Compound & Symmetry & Method & Result \\
\hline
lithium uranium titanium sulfide (LiUTiS$_4$) & Imma, No. 74 & r²SCAN & band centre from the Fermi level (filled shells, S 3p) -3.55 eV \\
La$_8$Bi$_3$AsTe$_4$ & R$\bar{3}$m, No. 166 & r²SCAN+rVV10 & band centre from the Fermi level (filled shells, Te 5s) -12.08 eV; electrons per atom (filled shells, Te 5p) 4.4; band centre from the Fermi level (filled shells, Te 5p) -3.85 eV \\
Ba2La3Te6 & C2/m & r²SCAN+rVV10 & band centre from the Fermi level (filled shells, Te 5s) -11.61 eV; electrons per atom (filled shells, Te 5p) 4.8; band centre from the Fermi level (filled shells, Te 5p) -3.28 eV \\
La$_4$BiSb$_2$P & P2/m, No. 10 & r²SCAN+rVV10 & band centre from the Fermi level (filled shells, P 3p) -1.86 eV \\
Y5TeSe4 & C2/m & r²SCAN+rVV10 & band centre from the Fermi level (filled shells, Se 4p) -5.32 eV \\
B2 PuTe & - & r²SCAN+rVV10 & band centre from the Fermi level (filled shells, Te 5p) -3.37 eV \\
cerium tungsten carbide (Ce$_2$WC$_2$) & P4$_2$/mnm, No. 136 & r²SCAN & band centre from the Fermi level (filled shells, C 2p) -3.45 eV \\
LiYbBi intermetallic & P6$_3$mc, No. 186 & r²SCAN+rVV10 & band centre from the Fermi level (filled shells, Bi 6p) -2.94 eV \\
copper indium titanium telluride (CuInTiTe$_3$) & P2$_1$/m, No. 11 & r²SCAN+rVV10 & band centre from the Fermi level (filled shells, Ti 3d) -2.46 eV; electrons per atom (filled shells, Te 5s) 1.8; band centre from the Fermi level (filled shells, Te 5s) -11.80 eV; electrons per atom (filled shells, Te 5p) 4.5; band centre from the Fermi level (filled shells, Te 5p) -3.38 eV \\
Rb2K3US6 & C2/m & r²SCAN+rVV10 & band centre from the Fermi level (filled shells, U 5f) -0.92 eV; electrons per atom (filled shells, S 3p) 4.7; band centre from the Fermi level (filled shells, S 3p) -1.25 eV \\
Sn$_4$SbAsTe$_2$ & P2/m, No. 10 & r²SCAN+rVV10 & band centre from the Fermi level (filled shells, Sb 5p) -3.12 eV; electrons per atom (filled shells, As 4s) 1.7; band centre from the Fermi level (filled shells, As 4s) -10.71 eV; electrons per atom (filled shells, As 4p) 3.6; band centre from the Fermi level (filled shells, As 4p) -3.02 eV; electrons per atom (filled shells, Te 5s) 1.8 \\
Y$_6$SnSe$_3$S$_2$ & C2/m, No. 12 & r²SCAN & band centre from the Fermi level (filled shells, Se 4p) -4.89 eV; electrons per atom (filled shells, S 3p) 4.6; band centre from the Fermi level (filled shells, S 3p) -5.56 eV \\
Y$_6$C$_2$Se$_3$S & C2/m, No. 12 & r²SCAN & band centre from the Fermi level (filled shells, S 3p) -5.33 eV \\
Nb$_2$NiSeS$_4$ & Cmcm, No. 63 & r²SCAN+rVV10 & band centre from the Fermi level (filled shells, S 3p) -3.45 eV \\
ytterbium ruthenium antimonide (Yb$_4$Ru$_7$Sb$_6$) & Im$\bar{3}$m, No. 229 & r²SCAN & band centre from the Fermi level (filled shells, Sb 5s) -10.15 eV; electrons per atom (filled shells, Sb 5p) 3.3; band centre from the Fermi level (filled shells, Sb 5p) -3.66 eV \\
Lu$_5$Si$_3$C & P6$_3$/mcm, No. 193 & r²SCAN & band centre from the Fermi level (filled shells, C 2p) -2.02 eV \\